## BaSrAg2Sb2 [P-3m1, trigonal]
PBEsol results
E_f: -0.78 eV atom⁻¹

## Ta3ZnN [Cmcm]
r2SCAN results
E_f: -0.62 eV atom⁻¹

## CoRu2Cu [P4/mmm]
r2SCAN+rVV10 results
remark: doubtful
E_f: 0.31 eV atom⁻¹

## Cs2RbNbOF5 [I4mm]
SCAN+rVV10 results
remark: doubtful: it includes the strain energy of another functional's geometry
E_f: -3.07 eV atom⁻¹